Simulation summary

With ωB97X-V, we obtain for the product complex of the gas-phase reaction CoCp(CO)2 + SiH(NH2)3 → CoH(CO)2 + Si(NH2)3(cyclo[CHCHCHCHCH]) (singlet; second reactant: a molecular model of a hydride on nitride; surface modeled: silicon nitride) a r(Co–N) for the extra bond linking the two reactants of 2.05 Å, a Mayer bond order of the extra cobalt–nitrogen bond connecting the two reactant fragments of 0.47, a r(C–H) for the extra bond linking the two reactants of 1.76 Å, a Mayer bond order of the extra carbon–hydrogen bond connecting the two reactant fragments of 0.23 and a q_Hirshfeld (first reactant fragment) of -0.25 e.

Calculations on gaseous Co(tBu-dad)⁺ (triplet, cation of: (1,4-di-tert-butyl-1,4-diazabutadiene)cobalt) with ωB97X-D3(BJ) yield a central atom–ligand distance d(Co–N) of 2.018 Å and a N–Co–N interatomic angle of 83 deg.

Calculations on gaseous Co(NMe2) (name: (dimethylamido)cobalt) with ωB97X-D3(BJ) (remark: a ground state's spin is unsure) yield an interatomic distance d(Co-N) of 1.782 Å.